1. Mg2SSe (Ima2): PET-OMAD-S+D3(BJ) (machine-learned potential) total-energy difference E − E(ordered P-4m2) 1.015 meV/atom
2. GaBP2 (P-4m2), ordering with Pmm2 symmetry, 33% of pairs unlike: PBE+D3(BJ) (remark: doubtful: it includes the strain energy of another functional's geometry) total-energy difference E − E(ordered P-4m2) -0.001 meV/atom